Simulation summary

formula; space group; functional; result
Mg3SbAs; R3m; r2SCAN+rVV10; "crystal density 3.40 g/cc; E_compound − E_competing phases 28 meV per atom; cohesive energy (E_coh) 2.87 eV atom⁻¹"
Rb2Te2; I4/mmm, #139; HSE06; calculated bandgap 0.76 eV